Calculated properties

DFT (r2SCAN) run on CaGa2As2 in No. 194, (10-10)-oriented surface, terminated by Ga (out of GaAs), with As (out of GaAs) and Ca beneath finished: change in distance of the outermost Ga atoms from the slab midplane on relaxation = -0.70 angstrom
DFT (r2SCAN) run on BaHgSn in P63/mmc, (10-11) surface, ending in half a plane of Ba over Hg finished: change in distance of the outermost Ba atoms from the slab midplane on relaxation = -0.39 angstrom
DFT (r2SCAN) run on RbCdZrF7 in Cmcm, (110) surface, ending in half a plane of Rb over F finished: change in distance of the outermost Rb atoms from the slab midplane on relaxation = -0.31 angstrom
DFT (r2SCAN) run on Sc5Ge3S in No. 193, (0001)-oriented surface, terminated by a half-occupied layer of Sc2S, with Sc3Ge3 beneath finished: change in distance of the outermost Sc atoms from the slab midplane on relaxation = -0.21 angstrom, change in distance of the outermost S atoms from the slab midplane on relaxation = 0.12 angstrom
DFT (r2SCAN) run on SmBS3 in No. 33, (0 1 0)-oriented surface, S-terminated, with S beneath finished: change in distance of the outermost S atoms from the slab midplane on relaxation = 0.02 angstrom
DFT (r2SCAN) run on α-Tb2Si2O7, (0 1 -1)-oriented surface, O-terminated, with TbO2 beneath finished: change in distance of the outermost O atoms from the slab midplane on relaxation = 0.01 angstrom
r2SCAN+U run on K2NaFeO3 in No. 67, (0 0 1)-oriented surface, terminated by a half-occupied layer of Na, with K beneath finished: change in distance of the outermost Na atoms from the slab midplane on relaxation = -0.37 angstrom
DFT (r2SCAN) run on YOF in No. 62, (2 0 1)-oriented surface, OF-terminated, with O beneath finished: change in distance of the outermost F atoms from the slab midplane on relaxation = 0.05 angstrom, change in distance of the outermost O atoms from the slab midplane on relaxation = -0.09 angstrom
DFT (r2SCAN) run on delafossite LuAgO2, (01-15)-oriented surface, terminated by a half-occupied layer of Ag, with O beneath finished: change in distance of the outermost Ag atoms from the slab midplane on relaxation = -0.83 angstrom
DFT (r2SCAN) run on GeS2 in I-42d, (101) surface, ending in half a plane of S over S and Ge finished: change in distance of the outermost S atoms from the slab midplane on relaxation = -0.11 angstrom
DFT (r2SCAN) run on NiPt5 in No. 65, (0 1 0)-oriented surface, terminated by 2 Pt, with NiPt beneath finished: change in distance of the outermost Pt atoms from the slab midplane on relaxation = -0.05 angstrom
DFT (r2SCAN) run on CuSe in No. 63, (1 1 0)-oriented surface, Cu-terminated, with 2 Cu beneath finished: change in distance of the outermost Cu atoms from the slab midplane on relaxation = -1.21 angstrom